Calculated properties

Ca₄SnAs₇ [Cm, No. 8] / HSE06 / volume 23.6 Å³ per atom
MgScCuP₂ [P3m1, No. 156] / PET-MAD-S 1.6 (machine-learned potential) / volume 17.6 Å³ per atom